First-principles data

barium indium antimonide BaIn2Sb2 (space group P63/mmc, hexagonal)
functional: r2SCAN+rVV10
magnetic moment: 0.00 μB/atom

Co-Ni compound Co7Ni (space group Im-3m, cubic)
functional: PBE
magnetic moment: 1.60 μB/atom

NaMnOF (space group P3m1)
functional: r2SCAN+U
magnetic moment: 0.00 μB/atom

potassium hafnium iodide K2HfI6 (space group P-3m1, trigonal)
functional: r2SCAN
magnetic moment: 0.00 μB/atom